DFT results

compound & system & theory & remark & result \\
\hline
free-standing wurtzite (P6_3mc) ZnO(11$\bar{2}$0) slab with 10 cation layers & 1 O replaced by 2 Cl apiece on each surface per 29 Å² cell & r2SCAN+rVV10 & not checked against measurements & change from the bulk in the spacing between cation layers 1 and 2 (counted from the surface, mean of both faces) 10.1 %; change from the bulk in the spacing between cation layers 2 and 3 (counted from the surface, mean of both faces) -6.5 %; change from the bulk in the spacing between cation layers 3 and 4 (counted from the surface, mean of both faces) 3.9 %; change from the bulk in the spacing between cation layers 4 and 5 (counted from the surface, mean of both faces) -2.3 %; change from the bulk in the spacing between cation layers 5 and 6 (counted from the surface, mean of both faces) 2.0 % \\
freestanding (011)-oriented antipolar Pbca ZrO$_2$ thin film with a thickness of 8 cation layers & Miller indices referred to a 10.1 × 5.3 × 5.1 Å cell, 6 H$_2$O adsorbed per 74 Å² surface cell on each side & r2SCAN+rVV10 & not checked against measurements & change from the bulk in the spacing between cation layers 1 and 2 (counted from the surface, mean of both faces) -4.1 %; change from the bulk in the spacing between cation layers 3 and 4 (counted from the surface, mean of both faces) -0.8 %; change from the bulk in the spacing between cation layers 4 and 5 (counted from the surface, mean of both faces) 0.7 % \\
freestanding (210)-oriented antipolar Pbca Hf$_{0.5}$Zr$_{0.5}$O$_2$ thin film with a thickness of 8 cation layers & Miller indices referred to a 10.0 × 5.2 × 5.1 Å cell, alternating Hf and Zr planes, 6 H$_2$O adsorbed per 73 Å² cell on each surface & r2SCAN+rVV10 & not checked against measurements; sensitive to the arrangement of H & change from the bulk in the spacing between cation layers 1 and 2 (counted from the face with the higher vacuum level) 2.7 %; change from the bulk in the spacing between cation layers 2 and 3 (counted from the face with the higher vacuum level) -1.5 %; change from the bulk in the spacing between cation layers 3 and 4 (counted from the face with the higher vacuum level) 1.5 %; change from the bulk in the spacing between cation layers 4 and 5 (counted from the face with the higher vacuum level) -0.7 %; change from the bulk in the spacing between cation layers 5 and 6 (counted from the face with the higher vacuum level) 1.4 %; change from the bulk in the spacing between cation layers 6 and 7 (counted from the face with the higher vacuum level) -1.4 % \\
8-cation-layer (10$\bar{1}$0) free-standing slab of La$_2$O$_3$ in the hexagonal P-3m1 phase & Miller indices referred to a 3.9 × 3.9 × 6.1 Å cell, clean surface & r2SCAN+rVV10 & this method missed its lab check & change from the bulk in the spacing between cation layers 1 and 2 (counted from the face with the higher vacuum level) -1.6 %; change from the bulk in the spacing between cation layers 2 and 3 (counted from the face with the higher vacuum level) 1.1 %; change from the bulk in the spacing between cation layers 3 and 4 (counted from the face with the higher vacuum level) 0.0 %; change from the bulk in the spacing between cation layers 4 and 5 (counted from the face with the higher vacuum level) 0.2 %; change from the bulk in the spacing between cation layers 5 and 6 (counted from the face with the higher vacuum level) 0.0 %; change from the bulk in the spacing between cation layers 6 and 7 (counted from the face with the higher vacuum level) 1.1 % \\